DFT results

PBEsol gives InWO$_4$ (Cmmm, orthorhombic) an enthalpy of formation of -1.85 eV/atom.
rVV10 gives Pt$_2$ZrSe$_4$Te$_2$ (P$\bar{3}$m1, trigonal) an enthalpy of formation of -0.65 eV/atom.